Q: What does r²SCAN give for Ru$_2$GeAs (space group Pmc2$_1$)?
A: The absorption cross section per particle volume (C$_{abs}$/V) for a small sphere immersed in water, 400 to 700 nm is 9.8 μm²/μm³ and the absorption cross section per particle volume (C$_{abs}$/V) for a small sphere immersed in water, 700 to 1350 nm is 3.5 μm²/μm³.